DFT results

compound  space group  system  method  surface energy [J/m2]
tantalum carbide (Ta2C)  R-3m, #166  (11-20) facet, 7.7 Å film  DFT (PBEsol)  3.7